Computed values

| crystal | space group | case | functional | remark | result |
|---|---|---|---|---|---|
| Heusler LiNi₂Ge | #225 | substitutional cobalt on the nickel site (CoNi), 1 out of 16 | PET-OMat-S (machine-learned potential) | - | ΔE_sub 0.3 eV |
| monoclinic Sn₃Ge₂Si₇ | #8 | neutral vacant tin site (VSn) (next to 1 Ge, 1 Si and 2 Sn), periodic cell with 36 atoms | HSE | - | mean density of states in a window of roughly ±0.4 eV centred on E_F 0.093 states/eV per atom |
| VSnS2Se2 | Pm | Bi substituting for Sn (next to 1 S and 5 Se), 12.5% Bi | PBEsol+DMFT | doubtful: the cells may differ in a second way, such as a distortion that only some of them made, so their differences needn't come from the stated change | maximum long-time d-shell magnetic moment in the paramagnetic phase 1.142 μB; highest instantaneous on-site magnetic moment of the d electrons 2.049 μB |
| BaSrCu | P1 | Fe substituting for Cu (site 2 of 2), 1 in 12 | r²SCAN | doubtful: the moment doesn't fit the electron count, so bands are partly filled on this k-mesh | total spin moment per cell 3.724 μB; largest single-site spin moment (m_max) 2.905 μB |